First-principles data

Within LAK on r²SCAN geometries, an O atom (bonded to 2 Ga and 1 Zn; 2.72 Å from the defect) at an O vacancy (charge 0; the missing O was bonded to 1 In, 2 Ga and 1 Zn; nearest metals Ga at 1.7 Å, Zn at 1.8 Å, In at 2.4 Å, Ga at 2.5 Å and Ga at 3.4 Å) in low-density a-InGaZnO4 model with ρ = 5.53 g·cm⁻³ (remark: such values missed their lab check; a learned potential made the glass) is found to have a quadrupole coupling C_Q of ¹⁷O of 5.43 MHz.